Calculated properties

formula & symmetry & method & result \\
\hline
ScCrSi & Pnma & r²SCAN & electron occupation of the 3d subshell per scandium atom 1.9; mean energy of the filled scandium 3d states measured from the Fermi level -1.97 eV; electron occupation of the 3d subshell per chromium atom 5.0; mean energy of the filled chromium 3d states measured from the Fermi level -2.11 eV; electron occupation of the 3p subshell per silicon atom 3.4; mean energy of the filled silicon 3p states measured from the Fermi level -2.78 eV \\
Sr$_6$FeN$_5$ & P6$_3$/mcm & r2SCAN shifted to the HSE06 gap & n(E ⊥ c) at 589 nm 2.42; refractive index along the c axis at 589 nm 2.47 \\
Li$_3$ScSe$_3$ & R$\bar{3}$ & HSE & theoretical VBM–CBM gap 2.86 eV \\
Cu$_2$AgAu & P4/mmm & r²SCAN & electron occupation of the 3d subshell per copper atom 9.8; mean energy of the filled copper 3d states measured from the Fermi level -2.56 eV; electron occupation of the 4d subshell per silver atom 9.8; mean energy of the filled silver 4d states measured from the Fermi level -5.15 eV; electron occupation of the 5d subshell per gold atom 9.7; mean energy of the filled gold 5d states measured from the Fermi level -4.92 eV \\